compound & symmetry & system & method & remark & result \\
\hline
BiSbSTe$_{2}$ & #8 & -2% uniaxial strain along [010] & r²SCAN+D3(BJ) & - & lowest optical phonon at the zone centre (negative if imaginary) 27.05 cm⁻¹ \\
RuNbVTa & #99 & on the lattice of TaVMoRu & HSEsol & - & lowest optical phonon at the zone centre (negative if imaginary) 149.6 cm⁻¹ \\
Zn3Sn2SiP6 & C2 & - & GGA-PBEsol & - & lowest optical phonon at the zone centre (negative if imaginary) 78.08 cm⁻¹ \\
Sr2MnO2Cl2 & I4/mmm & +1.6% uniaxial strain along [001] & GGA-PBEsol & - & lowest optical phonon at the zone centre (negative if imaginary) 84.08 cm⁻¹ \\
CuBa$_{2}$Si & #160 & - & GGA-PBEsol & - & lowest optical phonon at the zone centre (negative if imaginary) 54.75 cm⁻¹; resistivity from phonons at 300 K (in the basal plane) 66.18 μΩ cm; resistivity from phonons at 300 K (along c) 79.03 μΩ cm; electron-phonon coupling constant λ 0.541; electrons' mean free path at 300 K 4.227 nm \\
ZnCdHg$_{2}$Te$_{4}$ & #82 & - & GGA-PBEsol & - & lowest optical phonon at the zone centre (negative if imaginary) 25.71 cm⁻¹; mean lattice thermal conductivity at 300 K 1.702 W/(m K); lattice thermal conductivity across the c axis at 300 K 1.754 W/(m K); lattice thermal conductivity along the c axis at 300 K 1.599 W/(m K); mean lattice thermal conductivity at 300 K with a single isotope of each element 1.707 W/(m K) \\
Co$_{5}$V & #65 & - & r²SCAN & doubtful & lowest optical phonon at the zone centre (negative if imaginary) 175.4 cm⁻¹ \\
1T-NbSe$_{2}$ & - & -0.75% uniaxial strain along [1-100] & optPBE-vdW & - & lowest optical phonon at the zone centre (negative if imaginary) 142.8 cm⁻¹ \\
Al$_{2}$Ga$_{2}$N$_{3}$P & #156 & on the lattice of In2Al2N3P & SevenNet-l3i5 (machine-learned potential) & - & lowest optical phonon at the zone centre (negative if imaginary) 67.69 cm⁻¹ \\
Ni3Al2Bi & No. 187 & - & HISS & - & lowest optical phonon at the zone centre (negative if imaginary) 104.4 cm⁻¹ \\
Ni$_{4}$GeSi & #123 & - & GGA-PBEsol & - & lowest optical phonon at the zone centre (negative if imaginary) 147.1 cm⁻¹ \\
Al$_{3}$NiPt$_{2}$ & #160 & +1% biaxial strain in the (11-20) plane, other dimensions held & GGA-PBEsol & - & lowest optical phonon at the zone centre (negative if imaginary) 70.03 cm⁻¹ \\